First-principles data

AuKO8S2 [C2/c, monoclinic]; r²SCAN+rVV10; computed band gap 1.92 eV
BeCu2GeTe4 [I-4, tetragonal]; HSE; lattice thermal conductivity (LTC) along the highest-LTC direction, HSE06-BTE, 300 K 9.90 W/mK
AsHf9Re4 [P63/mmc, hexagonal]; r²SCAN; photon-energy span of the hyperbolic band 0.00 eV; C* (CIE L*C*h) 3; color coordinate L* 76.8; color coordinate a* -3; CIE 1976 colour parameter b* -1; lowest of the three principal plasma energies 1.75 eV
Hf3N4Sc [Cmmm, orthorhombic]; r²SCAN; mass density 11.48 g cm⁻³; energy of cohesion 7.29 eV atom⁻¹; Fermi-level density of states 0.27 per eV per atom